DFT results

compound; symmetry; case; method; result
B₂PSb; R3m; uniaxially strained by +0.5% along [0001]; GGA-PBEsol; "lowest optical phonon at the zone centre (negative if imaginary) 81.27 cm⁻¹; mean lattice thermal conductivity at 300 K 112.1 W/(m K); lattice thermal conductivity across the c axis at 300 K 145.3 W/(m K); mean lattice thermal conductivity at 300 K with a single isotope of each element 133.3 W/(m K)"
Hf5GaN4; I4/m; at 6 GPa; PET-MAD-S 1.6 (machine-learned potential); lowest optical phonon at the zone centre (negative if imaginary) 81.28 cm⁻¹